DFT results

According to r²SCAN, tetragonal Na₂ZnGeTe₄ [I-4, tetragonal] has a mean electron effective mass of 1.10 electron masses.
At the HSEsol level, orthorhombic In₂O₃ [Cmc2₁, orthorhombic] (-3% (001) biaxial strain) shows a mean electron effective mass of 0.31 electron masses. In the lab, unstrained In2O3 (Ia-3) shows an electron mass of 0.3 m_e (density-of-states).
At the r2SCAN+D4 level, triclinic C₆H₈B₂O₄ [P-1, triclinic] (+2.4% (010) biaxial strain, out-of-plane dimension fixed) shows a mean electron effective mass of 1.79 electron masses.
According to SCAN+rVV10, Ge2MgSSe2 [P-3m1] has a mean electron effective mass of 0.17 electron masses.
At the GFN1-xTB (tight binding) level, karrooite (MgTi2O5) [Cmcm] (+0.8% biaxial strain in the (010) plane) (remark: doubtful) shows a mean electron effective mass of 2.30 electron masses.
According to HSE, trigonal CaSnTeO₆ [P312, trigonal] (+1% uniaxial deformation along [1-100]) has a mean electron effective mass of 0.41 electron masses.
According to r2SCAN+rVV10, monoclinic C₇H₈S [P2₁, monoclinic] (under 4 GPa pressure) (remark: doubtful) has a mean electron effective mass of 1.11 electron masses.
At the N12 level, Hf2ZrSnS8 [P-1] (P-1 order) (remark: doubtful) shows a mean electron effective mass of 0.52 electron masses.
According to r2SCAN+D3(BJ), monoclinic C₁₄H₈Se₂ [P2₁/c, monoclinic] (-1% (100) biaxial strain) has a mean electron effective mass of 2.16 electron masses.
At the PBEsol+D3 level, orthorhombic PbMgLa₂O₅ [Immm, orthorhombic] shows a mean electron effective mass of 0.43 electron masses.
According to LDA, orthorhombic Ba₂HfS₄ [Pbam, orthorhombic] has a mean electron effective mass of 0.48 electron masses.
According to TASK, monoclinic C₆H₄BCl₃N₂Se [C2/m, monoclinic] (under 3 GPa pressure) has a mean electron effective mass of 2.43 electron masses.
At the LDA level, NiAs-type BaO [P6₃/mmc, hexagonal] (under 8 GPa pressure) shows a mean electron effective mass of 0.47 electron masses. In the lab, BaO (phase not stated) at ambient pressure shows an electron mass of 0.86 m_e (500 to 700 K, polaron, Hall mobility).
At the LDA level, monoclinic SrGe₂Br₆ [C2/m, monoclinic] shows a mean electron effective mass of 0.54 electron masses.
According to mBJ, monoclinic CoPS [P2₁/c, monoclinic] has a mean electron effective mass of 1.51 electron masses.
At the mBEEF level, monoclinic C₂Sb₂O₆S₂ [C2/c, monoclinic] (under 6 GPa pressure) shows a mean electron effective mass of 1.01 electron masses.
According to r²SCAN, trigonal ordered In₀.₅Al₀.₅P₀.₅As₀.₅ [P3m1, trigonal] has a mean electron effective mass of 0.13 electron masses.
At the MS1 level, tetragonal Al₂GeSe [I-42d, tetragonal] (-2.4% (001) biaxial strain, out-of-plane dimension fixed) shows a mean electron effective mass of 0.33 electron masses.
According to LDA, trigonal ZnO [P3m1, trigonal] (-2.4% uniaxial deformation along [11-20]) has a mean electron effective mass of 0.15 electron masses. When unstrained ZnO (hexagonal (C6v), P63mc) is measured, the electron mass is 0.28 m_e (single crystal).
At the GGA-PBEsol level, triclinic ordered Ca₂Sn₀.₇₅Ge₀.₂₅P₂ [P1, triclinic] shows a mean electron effective mass of 0.70 electron masses.
At the GGA-PBEsol level, orthorhombic As₄N₆O [Pnnm, orthorhombic] shows a mean electron effective mass of 0.34 electron masses.
At the GGA-PBEsol level, monoclinic ordered LiSn₀.₅Ge₀.₅Se₂ [Cm, monoclinic] shows a mean electron effective mass of 0.31 electron masses.
At the r²SCAN level, monoclinic ordered Cs₀.₅Na₀.₅O [C2/c, monoclinic] shows a mean electron effective mass of 0.74 electron masses.
According to MVS, cubic Zr₅SnN₈ [F-43m, cubic] has a mean electron effective mass of 0.38 electron masses.